optB88-vdW//rev-vdW-DF2 predicts that hydrogen abstraction from H$_{2}$O* by hfac* yielding OH* and Hhfac* on the (100) face of rhodium (Hhfac: hexafluoroacetylacetone (enol), hfac: hexafluoroacetylacetonate) (remark: not checked against measurements) has an energy change of the surface reaction, each species adsorbed on its own of -0.31 eV. optB88-vdW//rev-vdW-DF2 gives the Ir(acac)3* + H* → Ir(acac)2* + Hacac* step on iridium (100) (Hacac: acetylacetone (enol), acac: acetylacetonate) (remark: this method puts whole depositions too far uphill) an energy change of the surface reaction, each species adsorbed on its own of -1.93 eV. rev-vdW-DF2 predicts that the decomposition of surface-bound HCHO to surface-bound CH$_{2}$ and O on Ru(0001) with 2.9 coadsorbed PF$_{3}$ per nm² (1.02 nm² cell) (remark: not checked against measurements) has an energy change of the surface reaction, each species adsorbed on its own of -1.05 eV. r²SCAN+rVV10//rev-vdW-DF2 predicts that *SiIN(C(CH$_{3}$)(NCH$_{3}$))(CH$_{3}$) → *Me-amd + *SiI on CoSi$_{2}$(110) (Co/Si-term.) (Me-amd: N,N'-dimethylacetamidinate) (remark: not checked against measurements) has an energy change of the surface reaction, each species adsorbed on its own of -0.77 eV. ωB97M-V//r²SCAN+rVV10 predicts that the reaction 2 Sb (top layer) → Sb2(g) + a dimer vacancy (desorption of a group V dimer) at the two atoms of one dimer (bare Sb and bare Sb) on clean GaAs(001)-β2(2×4) (the dimer is a top one, 2.55 nm² cell) (remark: not checked against measurements; its electronic state is in doubt) has a reaction energy with products at infinite separation of 4.02 eV. optB88-vdW//rev-vdW-DF2 predicts that SiH$_{4}$* + F* → SiH$_{3}$* + HF* on Si-terminated tetragonal MoSi$_{2}$(112) at a precoverage of 9.7 F/nm² (1.24 nm² cell) (remark: not checked against measurements; the surface itself rearranges; may include a further rebuilding of the surface) has an energy change of the surface reaction, each species adsorbed on its own of 0.99 eV. r²SCAN+rVV10 predicts that the etch step (*N)2(*NH)Si(NH2) + HF(g) + NH3(g) → (*N)(*NH)SiF(NH2) + *NH + NH3(g) (HF breaking the Si-N back bond (to *N), with NH3 as the proton's relay) on a-Si$_{3}$N$_{4}$ surface model with 4.3 NH$_{2}$ sites and 4.3 NH sites per nm² (at the Si that starts bonded to N at 1.71, N at 1.71, N at 1.81 and N at 1.85 Å, whose 1.81 Å bond breaks, 1.16 nm² cell) (remark: not checked against measurements; one patch of a glass that a learned potential made; one site of one small amorphous model; the surface is metastable, as it has a lower form) has a ΔE$_{rxn}$ (separated reactants → separated products, best site found) of -2.32 eV. HSE06-D3(BJ)//r²SCAN+rVV10 predicts that the reaction AsH2* + H* → AsH* + H2(g) (elimination from an adsorbed fragment; the group's H leaves with the other site's H) at two bonded surface atoms (Ge-AsH2 and Ge-H) on hydrogen-passivated germanium (110) surface outside the reaction site (1.36 nm² cell) (remark: not checked against measurements; the path's product lies well above the lowest) has a reaction energy with products at infinite separation of 1.78 eV, a ΔE$_{rxn}$ (adsorbed products, before desorption) of 1.71 eV and an energy needed to release the adsorbed product into the gas phase of 0.07 eV. optB88-vdW//rev-vdW-DF2 gives CH$_{3}$CCHC(ads) → CH$_{2}$CCHC(ads) + H(ads) on HfSi(210) (Si termination, b < c < a setting) (remark: not checked against measurements) an energy change of the surface reaction, each species adsorbed on its own of 0.35 eV. RPBE//rev-vdW-DF2 gives the reaction Al(acac)* → Al* + acac* on Al-terminated NiAl(100) (acac: acetylacetonate) (remark: this method puts whole depositions too far uphill) an energy change of the surface reaction, each species adsorbed on its own of -0.70 eV. r²SCAN+rVV10 predicts that the ligand transfer F* + SiCl2(CH3)2 → Cl* + SiFCl(CH3)2, which hands Cl to a top Pb atom (originally bonded to 7 F) on β-PbF$_{2}$ (111) surface (1.35 nm² cell) (remark: not checked against measurements; may include a rearrangement of the surface) has a reaction energy from the most stable bound state found to the separated products of 0.63 eV. rev-vdW-DF2 predicts that the reaction Si2H6* + F* → SiH3SiH2* + HF* on Si/Ti-terminated C54-TiSi2(131) (axes a < b < c) (remark: not checked against measurements; an adsorbate has partly split) has an energy change of the surface reaction, each species adsorbed on its own of 0.80 eV. r²SCAN+rVV10 gives the reaction La-O + CH3OH → La-OCH3 + H-O of one molecule with one La-O bond in non-crystalline LaAlO$_{3}$ (at one 2.37 Å bond picked for a low product, with the attacked La bonded to 6 O, and the leaving O to 4 La at angles of 96°, 115° and 138° to the bond) (remark: this method missed its lab check on reaction energies; a learned potential made the glass; other bonds change too; the search is unsure in glasses with a metal; the molecule splits at another bond first; the attacked bond doesn't fully break) an overall reaction energy from the free gas molecule and guest-free glass to the product (negative if downhill) of -1.37 eV. r²SCAN+rVV10 gives the ligand transfer F* + BCl3 → Cl* + BFCl2, which hands Cl to a top Sc atom (originally bonded to 5 F; already with 1 Cl in place of as many F) on 5-fold site on the ScF$_{3}$(100) surface (1.62 nm² cell) (remark: not checked against measurements; other bonds change too) a reaction energy from the separated reactants to the adsorbed products, before desorption of -0.66 eV. RPBE//rev-vdW-DF2 predicts that the reaction Al(CH3CH(CH2)CH3)2(Me-amd)* → Al(CH3CH(CH2)CH3)2* + Me-amd* on Al/Cu-terminated θ-CuAl2(101) (Me-amd: N,N'-dimethylacetamidinate) (remark: this method puts whole depositions too far uphill) has an energy change of the surface reaction, each species adsorbed on its own of -0.22 eV. optB88-vdW//rev-vdW-DF2 gives the reaction ZrCpCl2* + Al(CH3)2Cl2* → Zr(CH3)CpCl2* + Al(CH3)Cl2* on Al-terminated D023-ZrAl3(110) (remark: this method puts whole depositions too far uphill) an energy change of the surface reaction, each species adsorbed on its own of 0.15 eV.